Q: What does PET-OMAD-S (machine-learned potential) give for trigonal ScPd2In2 [P-3m1]?
A: The incompressibility is 103 GPa.

Task: estimate the PBEsol result for a Zn-for-Fe substitution in tetragonal FeCo2Pt [P4/mmm] (doped with 25% zinc).
Answer: cell parameter a 3.627 angstrom, lattice constant c 3.656 angstrom, average distance from the dopant site to its 12 nearest neighbors 2.601 angstrom and ΔV/V (per-atom volumes) 0.605 %

Task: estimate the vdW-DF-cx result for KTaO3 [Pm-3m].
Answer: incompressibility 201 GPa
In experiments on KTaO3 (Pm-3m), the bulk modulus is 230 GPa.

Task: estimate the HSE06 result for a neutral missing Y atom in tetragonal Y2ScGa9 [P4/mmm] (pure-element reservoirs, 48-atom supercell) (remark: doubtful: it includes the strain energy of another functional's geometry).
Answer: formation energy E_f 2.9 eV

Q: What does HSE06 give for an Al-for-Pt substitution (site 2 of 2) in trigonal RhPt4Cu7 [P-3m1] (doped with 6.25% aluminum)?
A: The density of states within about 0.4 eV of the Fermi energy is 0.380 states/eV per atom.

Task: estimate the rVV10 result for a Ba-for-Cs substitution in tetragonal CsKPdH4 [I-4m2] (on 1 of 4 sublattice sites) (remark: doubtful).
Answer: net magnetic moment of the simulation cell (spin only) 0.000 μB and largest atomic spin magnetic moment 0.000 μB

Task: estimate the r²SCAN result for Mg substituting for Li (site 3 of 3) in Li3TaO4 [P2/c] (1 in 12).
Answer: net magnetic moment of the simulation cell (spin only) 0.999 μB and largest atomic spin magnetic moment 0.337 μB

Q: What does HSE06 give for a neutral As antisite on the Al site (site 2 of 3) in monoclinic In3Ga2Al3As8 [Cm] (pure-element reservoirs, 48-atom supercell) (remark: doubtful: it includes the strain energy of another functional's geometry)?
A: The formation energy E_f is 2.6 eV.

Q: What does rVV10 give for monoclinic TaSn2S6 [C2/m]?
A: The atomic volume is 23 A^3/atom.

Task: estimate the HSE06 result for F substituting for O (site 4 of 8) in NbWV2O8 [Cm] (1 in 24).
Answer: density of states within about 0.4 eV of the Fermi energy 0.059 states/eV per atom, near-EF spin polarization 87.27 %, net magnetic moment of the simulation cell (spin only) 16 μB and largest atomic spin magnetic moment 2.053 μB

Q: What does r²SCAN give for a neutral Ag antisite on the P site (3-fold site) in trigonal Ca3Ag2Zn2P4 [P-3m1] (pure-element reservoirs, 33-atom supercell)?
A: The formation energy E_f is 3.4 eV.

Task: estimate the BEEF-vdW result for a neutral Co antisite on the Si site (site 2 of 3) in tetragonal Ca2CoPt3Si4 [P-4m2] (pure-element reservoirs, 30-atom supercell) (remark: doubtful: it includes the strain energy of another functional's geometry).
Answer: formation energy E_f 1.1 eV

Q: What does SevenNet-0 (machine-learned potential) give for Sr4Au2N [I4/mmm]?
A: The incompressibility is 32 GPa.

Task: estimate the r²SCAN result for a Na-for-Sr substitution in tetragonal SrLa2Ag [P4mm] (on 1 of 8 sublattice sites).
Answer: density of states within about 0.4 eV of the Fermi energy 1.143 states/eV per atom

Task: estimate the r²SCAN+SOC result for an Ag-for-In substitution in cubic Pt7In [Fm-3m] (on 1 of 4 sublattice sites) (remark: doubtful: it includes the strain energy of another functional's geometry).
Answer: substitution energy E_sub 1.4 eV

Q: What does HSE06 give for monoclinic Mo5Al [C2/m]?
A: The formation energy is -0.1 eV per atom.

Q: What does LAK give for orthorhombic Zr5Al2Sb [Fmmm]?
A: The density of states within about 0.4 eV of the Fermi energy is 1.006 states/eV per atom.

Q: What does PET-OMAD-S (machine-learned potential) give for hexagonal Hf3Ir3GaGe2 [P-62m] (remark: without LO-TO splitting)?
A: The maximum zone-center phonon frequency (no LO-TO splitting) is 269 cm-1.

Q: What does r²SCAN give for orthorhombic V3WO8 [Immm]?
A: The W–neighbour distance averaged over the 6 closest atoms is 1.931 angstrom.

Q: What does r²SCAN give for a tetragonal LaAuCuGa2(110) slab [P4/nmm] (4.3-Å-thick slab)?
A: The theoretical energy band gap is 0.0 eV.

Task: estimate the rVV10 result for trigonal Li2PtBr6 [P-31m].
Answer: lowest optical-branch frequency at the BZ center (negative for an imaginary mode) 50.46 cm-1

Q: What does PBEsol give for a (10-10) slab of Sc3RhCu2 (≈8-Å-thick layer, film plane {211} in the underlying cubic frame)?
A: The density of states within about 0.2 eV of the Fermi energy is 0.853 states/eV per atom.

Q: What does PET-OMat-S (machine-learned potential) give for Se substituting for P (site 1 of 3) in Ce2Fe12P7 [P-6] (1 in 14)?
A: The substitution energy E_sub is 1.8 eV.

Q: What does WC give for a rhombohedral Ti3Mo2(0001) slab [R-3m] (13.7-Å-thick slab)?
A: The density of states within about 0.2 eV of the Fermi energy is 1.270 states/eV per atom.